We ran TASK on a near-interface As vacancy at Al2O3 on cation-terminated In0.5Ga0.5As(001) (2.0 Å into the In0.5Ga0.5As from interface 1, the upper cation-terminated (001) face of In0.5Ga0.5As against Al2O3, site bonded to 2 Ga + 2 In) (remark: one site in one model; includes a wider rearrangement of the stack; not converged with the cell's size; the same calculation in HSE06 missed its lab check) and found that its effective correlation energy U (charge -2) is -0.75 eV.